| crystal | space group | functional | result |
|---|---|---|---|
| Sc2Cr4Zn3C3 | C2/c | r²SCAN | distance between the nearest chromium and carbon atoms 1.95 angstrom; distance between the nearest scandium and carbon atoms 2.27 angstrom; Zn–Zn nearest-neighbor distance 2.59 angstrom |
| Ca5PdAu4 | P4/mmm | r²SCAN | Pd 4d electron count per atom (filled states) 9.7; occupied Pd 4d band center relative to the Fermi level -2.72 eV; Au 5d electron count per atom (filled states) 9.8; occupied Au 5d band center relative to the Fermi level -4.75 eV |